First-principles data

compound; symmetry; system; functional; result; measured
CoPd₃Si₈; Pm3̄m; -; r²SCAN; E_form -0.22 eV atom⁻¹; -
YTa2N4; Cmcm; compare: mixture; LDA against the same mixture relaxed again; E(compound) − E(competing-phase mixture) in DFT-LDA -128 meV atom⁻¹; -
In₃Os; P4₂/mnm; -; HSE; theoretical direct band gap 1.22 eV; -
hexagonal TeZn; P6₃mc; -; r²SCAN; E_form -0.56 eV atom⁻¹; TeZn (zincblende (B3), F-43m): formation enthalpy = -120 kJ/mol (298 K)
LaIr4Ge6; I-42m; -; r²SCAN; incompressibility 162 GPa; -
Nb₅S₂₀V₃; Cm; -; r²SCAN+rVV10; total magnetic moment per atom 0.00 Bohr magnetons per atom; -
Ge₃Nb₄V; I4/mcm; -; r²SCAN; "shear elastic modulus 107 GPa; Young modulus 270 GPa"; -
BiAsTe3; P21/m; Mg on As's site; the study of a defect (r²SCAN+rVV10, against HSE06's band edges); "defect formation energy at mid-gap under the most favorable growth conditions 0.08 eV; defect formation energy at mid-gap on the lowest-energy site under the most favorable growth conditions 0.08 eV"; -
rhombohedral Bi₂Te₃; R3̄m; elements: metals; r²SCAN; minimum swap energy ΔE_swap over pairs of unlike atoms 1.45 eV; -
AgAuBa₄O₆; Cmcm; -; HSE; theoretical bandgap energy 3.05 eV; -
In₂Mg₃Se₆; R3̄m; -; r²SCAN+rVV10; total magnetic moment per atom 0.00 Bohr magnetons per atom; -
epsilon-Cu3Sn; Pmmn; temperature: 800; PET-MAD; thermal expansion anisotropy (α_max − α_min along the cell axes) from 300 K to 800 K in MD with a universal potential 15.1 ppm/K; -